DFT results

| Compound | Space group | Method | Remark | Bulk over shear modulus | Longitudinal sound speed [km/s] | Transverse sound speed [km/s] | Mean sound speed [km/s] | Debye temperature [K] | Minimum lattice thermal conductivity [W/(m K)] |
|---|---|---|---|---|---|---|---|---|---|
| NbBe2 | Fd-3m | r2SCAN meta-GGA | metallic, and in good metals electrons carry most of the heat | 1.45 | 7.60 | 4.55 | 5.04 | 662 | 1.8 |
| LiLaTh2N4 | Cmcm | r2SCAN meta-GGA | - | 2.62 | 4.68 | 2.35 | 2.64 | 311 | 0.82 |
| Ti3Fe2Ni | P4/mmm | r2SCAN meta-GGA | metallic, and in good metals electrons carry most of the heat | 2.12 | 6.01 | 3.23 | 3.61 | 454 | 1.2 |
| Ag15Nb2V3S20 | P-42m | r2SCAN+rVV10 | - | 2.71 | 3.13 | 1.56 | 1.75 | 175 | 0.39 |
| PbSb2O6-type SrSb2O6 | P-31m | r2SCAN meta-GGA | - | 2.03 | 5.58 | 3.04 | 3.40 | 414 | 1.1 |
| CsDyZnSe3 | Cmcm | r2SCAN+rVV10 | - | 1.52 | 3.15 | 1.87 | 2.07 | 199 | 0.40 |
| ScP5 | P2_1/m | r2SCAN meta-GGA | - | 1.37 | 6.96 | 4.23 | 4.67 | 524 | 1.2 |
| HfZr2Zn2 | P4/mbm | r2SCAN meta-GGA | metallic, and in good metals electrons carry most of the heat | 2.36 | 4.56 | 2.38 | 2.66 | 294 | 0.71 |